B3LYP-D4/C-PCM with no outer waters predicts that aqueous [TiOCl(H2O)4]⁺ (distorted octahedral, singlet) has a bond distance R(Ti–Cl) of 2.333 Å, a Ti–oxo bond length of 1.623 Å, a distance from Ti to the nearest coordinated water oxygen of 2.095 Å and a greatest titanium–oxygen bond length to an aqua ligand of 2.407 Å.
B3LYP-D4/C-PCM with no outer waters predicts that [TiCl(H₂O)₅]2+ in water (octahedral coordination, spin doublet) has a bond distance R(Ti–Cl) of 2.303 Å, a distance from Ti to the nearest coordinated water oxygen of 2.068 Å and a greatest titanium–oxygen bond length to an aqua ligand of 2.157 Å.